Calculated properties

We ran DFT-HSE06 on Ba2InUO6 (space group I4/m, #87) and found that its calculated band gap is 3.9 eV.
We ran r2SCAN+SOC on Mg(NH3)2Cl2 (space group C2/m, #12) and found that its r2SCAN gap with the coupling is 5.57 eV.
We ran r2SCAN+rVV10 on C24H22O4 (space group P-1, #2) and found that its elastic constant (C11) is 12.8 GPa, its elastic constant (C12) is 10.0 GPa, its elastic constant (C13) is 11.6 GPa, its elastic constant (C22) is 50.0 GPa, its elastic constant (C23) is 17.9 GPa and its elastic constant (C33) is 17.8 GPa.
When C16H22La2O14P4 (space group P-1, #2) is calculated with r2SCAN+rVV10, the calculated least direct gap is 4.15 eV.
We ran r2SCAN+rVV10 shifted to the HSE06 gap on Cs2CdTiS4 (space group Fddd, #70) and found that its onset of direct absorption at 1 per μm is 3.51 eV, its calculated onset above band gap is 0.18 eV, its onset of direct absorption at 10 per μm is 3.81 eV, its direct absorption at 589 nm is 0.00 per μm and its efficiency of an ideal solar cell 0.5 μm thick by direct absorption is 1.1 %.
We ran DFT-r2SCAN on HfTi2Nb3 (space group P-1) and found that its mean Bader charge (Hf) is 0.43 e, its mean Bader charge (Ti) is 0.69 e and its mean Bader charge (Nb) is -0.61 e.
When Ag2InAsSe4 (space group P1, #1) is calculated with r2SCAN+rVV10, the bulk modulus is 41 GPa.
When CsEuCr2O8 (space group P-3m1, #164) is calculated with DFT-r2SCAN, the mean Bader basin volume (Cs) is 36.3 Å³, the mean Bader basin volume (Eu) is 15.8 Å³, the mean Bader basin volume (Cr) is 7.4 Å³ and the mean Bader basin volume (O) is 19.0 Å³.
We ran DFT-r2SCAN on half-Heusler ThNiSn and found that its shear modulus is 52.9 GPa, its Young's modulus is 136 GPa, its Poisson ratio is 0.28, its density is 9.63 g/cm³, its hydrostatic bulk modulus is 105 GPa and its universal anisotropy index is 1.1.
We ran DFT-r2SCAN on NbCoGa (space group P-62m, #189) and found that its magnetisation is 0.28 T and its spin polarisation at Fermi level is 7 %.
We ran DFT-r2SCAN on ZrRhPd (space group Cm, #8) and found that its nearest neighbours (Zr–Rh) is 2.71 Å, its nearest neighbours (Zr–Pd) is 2.73 Å and its nearest neighbours (Pd–Pd) is 2.79 Å.
When CaPu2I6 (space group C2/m, #12) is calculated with r2SCAN+rVV10, the field gradient Vzz (Ca) is 0.15 ×10²¹ V/m², the field gradient's asymmetry (Ca) is 0.71, the quadrupole coupling size (Ca) is 0.145 MHz and the highest NQR line (Ca) is 0.029 MHz.
When Sr2NF (space group I41/amd, #141) is calculated with r2SCAN+SOC, the valence spin splitting is 0.00 meV, the valence spin splitting coefficient α is 0.00 eV Å, the conduction spin splitting is 0.00 meV and the conduction spin splitting coefficient α is 0.00 eV Å.
We ran r2SCAN+rVV10 on Rb6OI2Cl2 (space group C2/m, #12) and found that its electrons per atom (filled shells, Rb 4p) is 6.0, its band centre from the valence band top (filled shells, Rb 4p) is -11.18 eV, its electrons per atom (filled shells, O 2p) is 5.4, its band centre from the valence band top (filled shells, O 2p) is -0.05 eV, its electrons per atom (filled shells, I 5p) is 5.7 and its band centre from the valence band top (filled shells, I 5p) is -2.45 eV.
When Tl2VBrCl5 (space group Imm2) is calculated with r2SCAN+U+rVV10, the electron density of states mass is 3.1 m_e, the effective density of conduction states at 300 K is 1.4e+20 per cm³, the distance to the next conduction band of its spin is 0.02 eV, the hole mass is 1.6 m_e, the hole density of states mass is 2.1 m_e and the effective density of valence states at 300 K is 7.9e+19 per cm³.
We ran DFT-r2SCAN on Mg4Ag5In (space group P4/mmm, #123) and found that its states at the Fermi level per eV per atom of its element (Ag 4d) is 0.029, its states at the Fermi level per eV per atom of its element (In 5s) is 0.14 and its states at the Fermi level per eV per atom of its element (In 5p) is 0.41.